DFT results

formula, space group, system, method, remark, result
CaLa2CoO6, R-3, "Zr substituting for La, 1 in 8", vdW-DF-C09, -, N(E) within ~0.4 eV of E_F 0.436 states/eV per atom; spin polarization around the Fermi energy -66.06 %; total spin magnetic moment of the cell 2.996 Bohr magnetons; largest local spin magnetic moment μ_spin 0.694 Bohr magnetons
monoclinic La₄GeP₂Se, P2/m, "neutral lanthanum vacancy (next to 2 Ge, 3 P and 1 Se), 32-atom supercell", DFT-LDA, -, N(E) within ~0.4 eV of E_F 0.453 states/eV per atom
trigonal Rh₂Ni, P3̄m1, -, MACE-MPA-0 (machine-learned potential), -, bulk modulus 251 GPa
Y2BiO2, I4/mmm, "Ru substituting for Y, 1 in 10", PBEsol+DMFT, -, largest screened d-shell local moment in the paramagnetic phase 1.873 Bohr magnetons; largest instantaneous d-electron local moment 2.091 Bohr magnetons
trigonal Ru₂RhCo₅, P3m1, "nickel substitutional on cobalt (next to 12 Co), 20% Ni doping", v2-sregTM, -, N(E) within ~0.4 eV of E_F 1.098 states/eV per atom; spin polarization around the Fermi energy -18.56 %; total spin magnetic moment of the cell 7.042 Bohr magnetons; largest local spin magnetic moment μ_spin 1.876 Bohr magnetons
MgSc₂SnO₆, -, "(101̄0)-oriented film, ≈9-Å-thick layer with the outermost Sc substituted by Al, indices in the ordered crystal's lattice basis", hybrid DFT (HSE06), -, theoretical E_g^dir 2.065 eV
orthorhombic MgPb₂Sn₂Se₅, Imm2, -, HISS+SOC, -, theoretical widest band gap in the vicinity of the Fermi level 0.202 eV; theoretical energy gap between occupied and unoccupied states 0.202 eV
monoclinic In₃Au₂Sb₅, C2/m, -, MACE-MPA-0 (machine-learned potential), -, ΔE_f -0.02 eV atom⁻¹
monoclinic Ba₂AuN₂ (010) surface, C2/c, 6.4 Å thick film, hybrid DFT (HSE06), doubtful: this k-mesh is coarse for a metal, work function Φ 2.01 eV
rhombohedral Pt₃B₂ (101̄0) surface, R3̄c, 3.4 Å thick film, r2SCAN+SOC, -, work function Φ 5.18 eV
Zn2AlInN2O2, Pc, -, N12-SX, doubtful: it includes the strain energy of another functional's geometry, mixing energy relative to ZnAlNO and ZnInNO in the Pca21 structure 33.72 meV per atom
tetragonal Pt₃Al, P4/mbm, "antimony substitutional on aluminum, 1/8 substitution", DFT (r2SCAN), -, lattice parameter along the a axis 5.516 angstrom; cell parameter along the c axis 7.878 angstrom; volume change per atom 1.592 %
PtTa2Te6, C2/m, -, hybrid DFT (HSE06), -, theoretical E_gap 0.00 eV
trigonal Ba₃TaTi₂O₉, P3̄m1, -, DFT (r2SCAN), -, crystallographic density D_x 7.021 g cm⁻³; mean NN distance 2.167 angstrom; lattice parameter along the a axis 5.703 angstrom; cell parameter along the c axis 6.992 angstrom; average bond length from Ti to its 6 closest atoms 2.022 angstrom; average bond length from Ta to its 6 closest atoms 2.009 angstrom
tetragonal Co₂Cu₂Al (001) surface, I4/mmm, 7.1 Å thick film, BEEF-vdW, -, magnetic moment per atom 0.31 Bohr magnetons per atom
TaIrSi, Pnma, "Pb substituting for Ir, 1 in 8", DFT (r2SCAN), -, substitution energy 6.50 eV